Simulation summary

[HSE06] Y3Ru3Zn8 (C2/m), Mn replacing Ru (8-fold site), 1 out of 6: density of states within about 0.4 eV of the Fermi level = 0.467 states/eV per atom, spin polarisation near the Fermi level = 2.57 %, net spin moment of the cell = 1.214 μB, largest spin moment on one atom = 4.101 μB
[PET-MAD-S 1.6 (machine-learned potential)] Zn2SnSe4 (P-42m): volume = 26 Å³ per atom
[SevenNet-l3i5+D3(BJ) (machine-learned potential)] Cs2AgCoI5Cl (Cm): volume = 36 Å³ per atom
[r2SCAN] CsZn4P3 (P4/mmm), K replacing Cs, 1 out of 4: substitution energy = 0.2 eV
[HSE06] Mn3PtS8 (R-3m): computed band gap = 0.4 eV
[r2SCAN+SOC] Hf2GaC(11-20) slab (R-3m), 6.5 Å thick film (remark: doubtful: it includes the strain energy of another functional's geometry): surface energy = 2.5 J/m²
[r2SCAN] ordered AlAs0.125P0.375Sb0.5 (C2) (remark: doubtful): mean electron mass = 0.33 electron masses
[PET-OMAD-S (machine-learned potential)] Pt3AgAu (Cm): shear modulus (Hill average) = 49.97 GPa, Young's modulus (Hill average) = 138.9 GPa, highest zone-centre vibration of the computed cell = 183.7 cm⁻¹, energy of mixing from Pt3Au2 and Pt3Ag2 in the R-3m structure = -5.306 meV/atom, Poisson's ratio (Hill average) = 0.390, longitudinal speed of sound in a polycrystal = 3.818 km/s